Within HSE06 (relaxed in HSE06), interstitial O in amorphous InGaZnO4 (at a site where it rests at charge 0 as a peroxide ion, with O bonded to Ga at 2.00 Å, Zn at 2.28 Å, and O bonded to Ga at 1.93 Å, Zn at 2.14 Å, In at 2.43 Å) (remark: a learned potential made the glass; not checked against measurements, and a related check on crystals missed; one site in one model) is found to have an acceptor level (0/−1) below Ec of 0.85 eV and an acceptor level (0/−1) above Ev of 1.57 eV.